Ti3PdC2 (P63/mmc) by r2SCAN -> bulk modulus K 198 GPa
ScRb2IO6 (R-3m) by r2SCAN -> electron effective mass for density of states calculations 2.5 m_e, conduction band effective density of states Nc at 300 K 9.8e+19 cm^-3, energy difference between the first and second conduction bands 1.29 eV, mh* 5.6 m_e, hole DOS mass mdh 4.8 m_e, valence-band effective DOS at 300 K 2.6e+20 cm^-3